Calculations on Au₂Ta (space group P6/mmm) with DFT (PBEsol) yield a resistivity ρ at 300 K of 13 uOhm cm.
With DFT (r2SCAN), we obtain for Ba2PtH4 (space group I4/mmm) a resistivity ρ at 300 K of 33 uOhm cm.
Calculations on Hf₃SrP₄ (space group R3̄m) with DFT (PBEsol) yield a resistivity ρ at 300 K of 41 uOhm cm.
With DFT (PBEsol), we obtain for AlZnY (space group P6₃mc) a resistivity ρ at 300 K of 19 uOhm cm.
Calculations on AcI (space group P63/mmc) with DFT (r2SCAN) yield a resistivity ρ at 300 K of 29 uOhm cm.
With DFT (r2SCAN), we obtain for Tl₃Pd₅Se₂ (space group I4/mmm) a resistivity ρ at 300 K of 55 uOhm cm.
With DFT (PBEsol), we obtain for Ir₂LiGe (space group Fm3̄m) a resistivity ρ at 300 K of 3 uOhm cm.
Calculations on BeNbB (space group P6̄m2) with DFT (PBEsol) yield a resistivity ρ at 300 K of 14 uOhm cm.
With DFT (r2SCAN), we obtain for NiY₂Sb₄ (space group P4̄m2) a resistivity ρ at 300 K of 30 uOhm cm.
Calculations on HoCuAl2 (space group Cmcm) with DFT (r2SCAN) yield a resistivity ρ at 300 K of 31 uOhm cm.
Calculations on Cd₂SrGe₂ (space group I4/mmm) with DFT (PBEsol) yield a resistivity ρ at 300 K of 47 uOhm cm.
With DFT (PBEsol), we obtain for TaZr₃CN₃ (space group P4/mmm) a resistivity ρ at 300 K of 15 uOhm cm.
With DFT (r2SCAN), we obtain for RhTe₂ (space group Pnma) a resistivity ρ at 300 K of 60 uOhm cm.
Calculations on Ca4Cu3IrN4 (space group Cmmm) with DFT (r2SCAN) yield a resistivity ρ at 300 K of 8 uOhm cm.
With DFT (PBEsol), we obtain for rocksalt LaO a resistivity ρ at 300 K of 15 uOhm cm. As measured, it has a resistivity of 270 μΩ cm (NaCl type, 300 K).
With DFT (r2SCAN), we obtain for Pd₃Ti (space group I4/mmm) a resistivity ρ at 300 K of 14 uOhm cm.